DFT results

- Cd4Zn4S7Te (Pm), Li substituting for Zn (site 1 of 4), 1 in 8: DFT-PBEsol substitutional energy -0.26 eV
- Ir2RhGa4 (#139), substitutional Co impurity at the Rh site (Co_Rh), site fraction 1/4: PET-OMat-S (machine-learned potential) substitutional energy 0.88 eV
- MgWRh6 (P4/mmm), Ca substituting for Mg, 1 in 4: MACE-MPA-0 (machine-learned potential) substitutional energy 0.95 eV
- CdHg2SeO6 (P-1), N substituting for O (site 1 of 6), 1 in 24: r²SCAN+D3(BJ)-ATM (remark: doubtful: it includes the strain energy of another functional's geometry) substitutional energy 4.53 eV
- ordered Hg0.25Zn0.75S (#215), substitutional In impurity at the Hg site (In_Hg), site fraction 1/4: DFT-PBEsol substitutional energy 0.32 eV
- inverse Heusler Fe2CoGe, substitutional Cd impurity at the Ge site (Cd_Ge), site fraction 1/8: DFT (r2SCAN) (remark: doubtful: it includes the strain energy of another functional's geometry) substitutional energy 2.01 eV
- Sn7ZnO8 (#38), substitutional Pb impurity at the Sn site (Pb_Sn) (site 2 of 5), site fraction 1/14: PBEsol+D3(BJ) (remark: doubtful: it includes the strain energy of another functional's geometry) substitutional energy 0.53 eV
- ZrVN2 (#141), substitutional Cr impurity at the vanadium site (Cr_V), site fraction 1/8: DFT (r2SCAN) (remark: not the ground state) substitutional energy 0.79 eV
- TaVMoRu (#99), substitutional Ti impurity at the Mo site (Ti_Mo), site fraction 1/8: PET-OMat-S (machine-learned potential) substitutional energy 0.07 eV
- Ni (Fm-3m), Cr substituting for Ni, 1 in 27: hybrid DFT (HSE06) (remark: doubtful: it includes the strain energy of another functional's geometry) substitutional energy -1.44 eV
- WAl5 (#182), substitutional Sb impurity at the Al site (Sb_Al) (site 1 of 3), site fraction 1/30: vdW-DF-C09 (remark: doubtful: it includes the strain energy of another functional's geometry) substitutional energy 1.92 eV
- KBr3 (#166), substitutional Cl impurity at the Br site (Cl_Br) (2-fold site), site fraction 1/24: r²SCAN+rVV10 substitutional energy 0.26 eV
- TiWP2 (#164), substitutional Mo impurity at the W site (Mo_W), site fraction 1/9: hybrid DFT (HSE06) substitutional energy -0.46 eV
- chalcopyrite ZnSnP2 (#122), substitutional Bi impurity at the P site (Bi_P), site fraction 1/16: DFT (r2SCAN) substitutional energy 1.28 eV
- Nb3In (#123), substitutional Sn impurity at the In site (Sn_In), site fraction 1/8: SOGGA11 substitutional energy -0.53 eV
- Ag3BiSe4 (#121), substitutional Na impurity at the Ag site (Na_Ag) (site 1 of 2), site fraction 1/12: DFT-PBEsol substitutional energy -1.26 eV